| compound | case | theory | remark | Gibbs energy of the reactant complex relative to the separated reactants (25 °C) [kJ/mol] | Gibbs energy of the first transition state relative to the separated reactants (Si-F forms, 25 °C) [kJ/mol] | Gibbs energy of the first intermediate relative to the separated reactants (adduct, 25 °C) [kJ/mol] | Gibbs energy of the second transition state relative to the separated reactants (Si-Si breaks, 25 °C) [kJ/mol] | Gibbs energy of the second intermediate relative to the separated reactants (with the bond broken and a new group on the center, 25 °C) [kJ/mol] | Gibbs energy of the third transition state relative to the separated reactants (Si-O forms, O-O breaks and 2 H transfers, 25 °C) [kJ/mol] |
|---|---|---|---|---|---|---|---|---|---|
| edge-site Si(OH)2-Si bond of a Si10 cluster model of H-terminated Si(100), oxidized in water by H2O2 + F⁻ | microsolvated by 3 additional waters, 1 M etchant with its components preassociated, oxidation via a stepwise route | PBE0-D3(BJ)/SMD//B3LYP-D4 | this method missed its lab check | -8.4 | 36.5 | 17.1 | 26.2 | 6.4 | 54.7 |